Calculated properties

DFT (r2SCAN) predicts that Mg₈IrIn₂ (Immm, orthorhombic) has a shear modulus of elasticity of 26.8 GPa, an elastic modulus of 68.1 GPa, a Poisson's ratio (μ) of 0.27, a mass per unit volume of 4.43 g/cc, an incompressibility K of 49.4 GPa and an A_U of 1.5.
r2SCAN+rVV10 predicts that LaY₂Bi₃ (Immm, orthorhombic) has a n(La 5d) per atom summed over filled states of 2.0, a n(La 4f) per atom summed over filled states of 0.2, a band center ε_4f − E_F of occupied La states of -1.37 eV, a n(Y 4d) per atom summed over filled states of 1.9, a n(Bi 6s) per atom summed over filled states of 1.6 and a band center ε_6s − E_F of occupied Bi states of -10.60 eV.
DFT (r2SCAN) predicts that NaBi₂Sb₃O₁₁ (Pn3̄, cubic) has an E(VB) − E(VB−1) of 0.00 eV.
DFT (r2SCAN) gives Zn3In2O6 (R3m) an E(VB) − E(VB−1) of 0.00 eV.